r2SCAN with semicore states predicts that an O atom (bonded to 2 In and 1 Ga at 1.85 to 2.17 Å) in a-InGaZnO₄ (cooling rate 3 K/ps) (defect-free quenched configuration #2) (remark: such values missed their lab check; a learned potential made the glass) has a ¹⁷O quadrupole coupling C_Q (eQV_zz/h) of 4.17 MHz.